Calculated properties

Q: What does ωB97X-D3(BJ) give for the product complex of the gas-phase ligand exchange Hf(CH3)3F + Al(CH3)3 → Hf(CH3)4 + Al(CH3)2F (singlet)?
A: The r(Al–F) for the bond made in the reaction is 1.84 Å and the Mayer bond order for the aluminum–fluorine bond established in the course of the reaction is 0.54.

Task: estimate the ωB97X-D3(BJ) result for the gas-phase SiH₂F₂···AlH₃ adduct formed prior to ligand exchange to SiH₃F and AlH₂F (singlet).
Answer: r(Al–F) for the bond made in the reaction 2.00 Å and Mayer bond order for the aluminum–fluorine bond established in the course of the reaction 0.34

Task: estimate the ωB97X-D3(BJ) result for the gas-phase In(CH₃)F₂···Al(CH₃)₃ adduct formed prior to ligand exchange to In(CH₃)₂F and Al(CH₃)₂F (singlet).
Answer: r(Al–F) for the bond made in the reaction 3.99 Å and Mayer bond order for the aluminum–fluorine bond established in the course of the reaction 0.00

Q: What does ωB97X-D3(BJ) give for the post-reaction adduct of the gas-phase exchange reaction InF₃ + Al(N(CH₃)₂)3 → In(N(CH₃)₂)F₂ + Al(N(CH₃)₂)2F (singlet)?
A: The r(Al–F) for the bond made in the reaction is 1.68 Å and the Mayer bond order for the aluminum–fluorine bond established in the course of the reaction is 1.11.

Q: What does ωB97X-D3(BJ) give for the reactant complex of the gas-phase ligand exchange AlF3 + SiH(CH3)3 → AlHF2 + SiF(CH3)3 (singlet)?
A: The Al-F internuclear distance for the bond broken in going from reactants to products is 1.66 Å, the MBO(Al–F) for the bond broken during the reaction is 1.03, the Si-H internuclear distance for the bond broken in going from reactants to products is 1.55 Å, the MBO(Si–H) for the bond broken during the reaction is 0.64, the r(Al–H) for the bond made in the reaction is 1.78 Å and the Mayer bond order for the aluminum–hydrogen bond established in the course of the reaction is 0.31.